compound	space group	functional	result	experiment
SrTaO2N	Cc	HSE06	calculated least direct gap 2.32 eV; calculated band gap with spin-orbit coupling 2.24 eV; calculated least direct gap with spin-orbit coupling 2.24 eV	SrTaO2N (I4/mcm): band gap 2.1 eV; SrTaO2N (perovskite, I4/mcm): optical gap 2.1 eV (powder, 298 K, diffuse reflectance onset)
triclinic Sn2TiRbCl8	P-1	r²SCAN+U+rVV10	calculated least direct gap 1.88 eV; calculated band gap with spin-orbit coupling 1.84 eV	-